{"compound": "a-ZnSnO3", "system": "reaction Sn-O + H2 → Sn-H + H-O of one molecule with one Sn-O bond, once reacted, for a typical 2 Å bond whose attacked Sn has 5 O neighbours and whose leaving O has 2 Sn and 1 Zn neighbours at 126° and 132° to the bond", "method": "r2SCAN+rVV10", "remark": "a learned potential made the glass; reducing the cations instead may be far more favourable; the attacked bond doesn't fully break", "net Bader charge of the tin atom under attack [e]": 2.34, "Bader charge on the leaving O atom [e]": -1.31, "atoms-in-molecules (AIM) net charge of the molecule's attacking hydrogen [e]": -0.35, "transferred-H Bader charge [e]": 0.64}